| Crystal | System | Functional | Shortest non-bonded adsorbate C to surface Ru distance [Å] |
|---|---|---|---|
| imidazole adsorbed on Ru(0001), with a full layer of H in fcc hollows | molecularly adsorbed at 0.99 per nm² | r²SCAN+rVV10 | 3.62 |